Simulation summary

When Te_P-V_Ga in cubic GaP (charge -1, spin 1/2, about Cs symmetry, nucleus: Ga with 4 P at 2.35 to 2.38 Å, 2.35 Å from the atom with the most spin) is calculated with HSE06 (remark: the isotropic part lacks core polarization), the ⁶⁹Ga isotropic hyperfine coupling is -48.0 MHz and the dipolar hyperfine coupling T(⁶⁹Ga) (A∥ = A_iso + 2T) is -1.51 MHz.
When Ir on Ga's site in wurtzite GaN in P63mc (charge -1, spin 3/2, about C3v symmetry, nucleus: Ga with 4 N at 1.93 to 1.95 Å, 6.38 Å from the atom with the most spin, mean of 6 alike) is calculated with PBEsol on HSE06 geometries (remark: the isotropic part lacks core polarization), the ⁶⁹Ga isotropic hyperfine coupling is 4.57 MHz and the dipolar hyperfine coupling T(⁶⁹Ga) (A∥ = A_iso + 2T) is 0.20 MHz.
When O_As-Si_Ga in zinc-blende AsGa in F-43m, No. 216 (charge -1, spin 1/2, about Cs symmetry, nucleus: Ga with 4 As at 2.44 to 2.46 Å, 4.37 Å from the atom with the most spin, mean of 2 alike) is calculated with r²SCAN on HSE06 geometries (remark: this charge is never the stable one; the isotropic part lacks core polarization; in a test radical the isotropic part was over 25% off the all-electron value), the ⁶⁹Ga isotropic hyperfine coupling is 81.9 MHz and the dipolar hyperfine coupling T(⁶⁹Ga) (A∥ = A_iso + 2T) is 2.53 MHz.
We ran HSE06 on Ca_Ga-Hf_Ga in β-Ga2O3 (charge +1, spin 1/2, on the Ga site with 6 O at a mean 2.00 Å and the Ga site with 6 O at a mean 2.00 Å, about C1 symmetry, nucleus: Ga with 4 O at 1.80 to 1.91 Å, 1.91 Å from the atom with the most spin) (remark: the isotropic part lacks core polarization) and found that its ⁶⁹Ga isotropic hyperfine coupling is -73.2 MHz and its dipolar hyperfine coupling T(⁶⁹Ga) (A∥ = A_iso + 2T) is 1.84 MHz.